First-principles data

| Compound | System | Method | Shortest Si-Al distance [Å] | Expansion normal to the boundary, relative to the clean one [Å] |
|---|---|---|---|---|
| Si at the Σ19 (331)[1-10] symmetric-tilt GB of fcc Al | on Al sites, solute coverage 1.15 atoms/nm² | DFT (r2SCAN) | 2.52 | -0.03 |